Simulation summary

Within r2SCAN, wurtzite AlAs (space group P63mc) is found to have a softest optical mode frequency at q = 0 (negative if unstable) of 76.69 1/cm. hexagonal MoTe₂ ((0001) in-plane biaxial strain of +2%) was studied in rev-vdW-DF2, where its softest optical mode frequency at q = 0 (negative if unstable) equals 25.53 1/cm. ordered AgAsS₁.₅Te₁.₅ (space group Cm, no. 8) was studied in MACE-MPA-0 (machine-learned potential), where its softest optical mode frequency at q = 0 (negative if unstable) equals -30.34 1/cm. Within rVV10, SnPBr (space group P3m1) (at 1 GPa) is found to have a softest optical mode frequency at q = 0 (negative if unstable) of 41.00 1/cm. Within PBE, La₂O₃ (lanthanum oxide) (space group P6/mmm, no. 191) (starting from the P6̄2m structure) is found to have a softest optical mode frequency at q = 0 (negative if unstable) of 61.75 1/cm and an average ε_∞ of 3.679. When La2O3 (P-3m1) is measured, the electronic permittivity is 4 (from refractive index squared). Within PBEsol, NaNbSe₂ (sodium niobium selenide) (space group P6₃/mmc, no. 194) ((0001) in-plane biaxial strain of +1.2%) is found to have a softest optical mode frequency at q = 0 (negative if unstable) of 40.00 1/cm. Within LDA, an atomically thin sheet of HfSSe is found to have a softest optical mode frequency at q = 0 (negative if unstable) of 108.4 1/cm. Ag2PbSnS4 (space group C2/m) was studied in PET-OMat-S (machine-learned potential), where its softest optical mode frequency at q = 0 (negative if unstable) equals 57.24 1/cm. Within GFN1-xTB (tight binding), B20 CoSi is found to have a softest optical mode frequency at q = 0 (negative if unstable) of 167.2 1/cm. Within rVV10, ZrSSe (space group P3m1, no. 156) is found to have a softest optical mode frequency at q = 0 (negative if unstable) of 105.8 1/cm. willemite-II Si₃N₄ was studied in SevenNet-0 (machine-learned potential), where its softest optical mode frequency at q = 0 (negative if unstable) equals 258.3 1/cm. Within PBEsol+D4, Te-I (ε_[11̄00] = -1.5%, uniaxial) is found to have a softest optical mode frequency at q = 0 (negative if unstable) of 78.45 1/cm. ordered Ge₀.₇₅Si₀.₂₅ (space group C2/m, no. 12) ((001) in-plane biaxial strain of -1%) was studied in PBEsol, where its softest optical mode frequency at q = 0 (negative if unstable) equals 46.13 1/cm. Within SevenNet-l3i5 (machine-learned potential), HfZr2VN4 (space group Pmm2) is found to have a softest optical mode frequency at q = 0 (negative if unstable) of 104.2 1/cm. Within SevenNet-l3i5 (machine-learned potential), CdPbO₃ (cadmium lead oxide) (space group R32, no. 155) is found to have a softest optical mode frequency at q = 0 (negative if unstable) of 77.29 1/cm. Within PET-OMat-S (machine-learned potential), cinnabar HgTe is found to have a softest optical mode frequency at q = 0 (negative if unstable) of 18.90 1/cm. intermetallic Ni₅Mg₄Ga (space group P4/m, no. 83) was studied in PET-OMat-S (machine-learned potential), where its softest optical mode frequency at q = 0 (negative if unstable) equals 87.35 1/cm. Cs₃BrI₂ (space group P4/mmm, no. 123) ((001) in-plane biaxial strain of +0.5%) was studied in PBEsol, where its softest optical mode frequency at q = 0 (negative if unstable) equals 25.91 1/cm. Within PBEsol, HfSiO4 (space group I41/amd) (+4.5% shear strain between [110] and [001]) is found to have a softest optical mode frequency at q = 0 (negative if unstable) of 133.8 1/cm, an average ε_∞ of 3.974 and a zero-frequency electronic refractive index (directional average) of 1.993. Experiment gives unstrained HfSiO4 (phase not stated) an electronic permittivity of 3.8. Within PET-OMAD-S (machine-learned potential), B4 MgO is found to have a softest optical mode frequency at q = 0 (negative if unstable) of 185.1 1/cm. Within SevenNet-0 (machine-learned potential), L12-ordered NiPd₃ is found to have a softest optical mode frequency at q = 0 (negative if unstable) of 123.0 1/cm. LaCuOSe (space group P4/nmm, no. 129) was studied in PBEsol, where its softest optical mode frequency at q = 0 (negative if unstable) equals 57.42 1/cm, its average ε_∞ equals 8.362 and its zero-frequency electronic refractive index (directional average) equals 2.892. Within r2SCAN, PbZnSeTe (space group R3m, no. 160) is found to have a softest optical mode frequency at q = 0 (negative if unstable) of 23.60 1/cm. Within SevenNet-0 (machine-learned potential), GaPNSb (space group P3m1) (remark: doubtful: it relaxed to a cell whose proportions differ from the given one's by over 8%) is found to have a softest optical mode frequency at q = 0 (negative if unstable) of 32.67 1/cm. CrSi₂ (chromium silicide) (space group P6₄22, no. 181) ((0001) in-plane biaxial strain of -0.75%) was studied in SevenNet-0 (machine-learned potential), where its softest optical mode frequency at q = 0 (negative if unstable) equals 119.8 1/cm. ScIn₂AlO₆ (scandium indium aluminum oxide) (space group R3, no. 146) was studied in PBE, where its softest optical mode frequency at q = 0 (negative if unstable) equals 148.4 1/cm. Within PBE, ordered CsBr₀.₅I₀.₅ (space group P4/mmm, no. 123) is found to have a softest optical mode frequency at q = 0 (negative if unstable) of 30.76 1/cm and an average ε_∞ of 3.073. Within SevenNet-l3i5+D3(BJ) (machine-learned potential), an atomically thin sheet of ordered InSe₀.₅S₀.₅ is found to have a softest optical mode frequency at q = 0 (negative if unstable) of 28.83 1/cm. Na2PdAs2 (space group Cmcm) was studied in PET-OMat-S (machine-learned potential), where its softest optical mode frequency at q = 0 (negative if unstable) equals 36.72 1/cm. An atomically thin sheet of ordered Hf₀.₄Zr₀.₆S₂ (biaxial in-plane strain ε = -2.4%) was studied in PET-MAD-S 1.6 (machine-learned potential), where its softest optical mode frequency at q = 0 (negative if unstable) equals 24.60 1/cm. Within optB86b-vdW, intermetallic LiAl (space group Fd3̄m, no. 227) (in the unit cell of LiIn) is found to have a softest optical mode frequency at q = 0 (negative if unstable) of 180.5 1/cm. CeOS (space group F-43m) was studied in PBEsol, where its softest optical mode frequency at q = 0 (negative if unstable) equals 137.4 1/cm.